Calculated properties

| Crystal | Space group | Case | Functional | Remark | Result |
|---|---|---|---|---|---|
| AuSbF6 | Fm-3m | conduction electrons | HSE06 with spin–orbit coupling | - | max. power factor/τ (T = 300 K) 3.0 ×10¹⁰ W/(m K² s); max. power factor/τ (T = 600 K) 8.4 ×10¹⁰ W/(m K² s); max. power factor/τ (T = 900 K) 15 ×10¹⁰ W/(m K² s) |
| Sn2IF3 | Cmcm | holes | HSE06 with spin–orbit coupling | - | max. power factor/τ (T = 300 K) 11 ×10¹⁰ W/(m K² s); max. power factor/τ (T = 600 K) 28 ×10¹⁰ W/(m K² s); max. power factor/τ (T = 900 K) 41 ×10¹⁰ W/(m K² s) |
| Ca2CrTaO6 | P2_1/c | temperature: 300 K | r²SCAN+U | - | phonon frequency below which 50% of the heat is carried 72 cm-1; phonon frequency below which 90% of the heat is carried 210 cm-1 |
| RbNaTiO3 | C2/c | electrons | r²SCAN with spin–orbit coupling | - | thermoelectric power at 600 K and a carrier density of 1e+18 cm⁻³ -713 μV K⁻¹; thermoelectric power at 600 K and a carrier density of 1e+19 cm⁻³ -514 μV K⁻¹; thermoelectric power at 600 K and a carrier density of 1e+20 cm⁻³ -318 μV K⁻¹; thermoelectric power at 600 K and a carrier density of 1e+21 cm⁻³ -136 μV K⁻¹ |
| MgNiP2O7 | C2 | - | PBEsol+U | - | C11 229 GPa; C12 66.1 GPa; C13 94.2 GPa; C22 216 GPa; C23 118 GPa; C33 224 GPa |
| strontium zinc oxide | R-3m | temperature: 300 K | r2SCAN | - | third- to second-order force ratio F_3/F_2 in percent at classical thermal displacements 20; four-phonon percentage of the total scattering rate of heat-carrying phonons 14; tunnelling contribution as a percentage of thermal conductivity 1 |
| SrCaLaSbO6 | Pc | temperature: 600 K | r2SCAN | - | third- to second-order force ratio F_3/F_2 in percent at classical thermal displacements 21; four-phonon percentage of the total scattering rate of heat-carrying phonons 16; tunnelling contribution as a percentage of thermal conductivity 28 |
| SrSb2 | P21/m | holes | r²SCAN with spin–orbit coupling | The undoped crystal's own electrons and holes change the coefficient by 10 μV/K or more up to 10¹⁹ per cm³ at 300 K, up to 10²⁰ at 600 K and up to 10²⁰ at 900 K, and the second set's often at heavier doping and lower temperature too. Those values, of which some even have their sign reversed, hang on the gap, and on giving electrons and holes the same relaxation time. r2SCAN usually makes a gap too narrow. HSE06 gives these bands a gap of 0.07 eV | thermoelectric power at 600 K and a carrier density of 1e+18 cm⁻³ -35 μV K⁻¹; thermoelectric power at 600 K and a carrier density of 1e+19 cm⁻³ -13 μV K⁻¹; thermoelectric power at 600 K and a carrier density of 1e+20 cm⁻³ 107 μV K⁻¹; thermoelectric power at 600 K and a carrier density of 1e+21 cm⁻³ 48 μV K⁻¹ |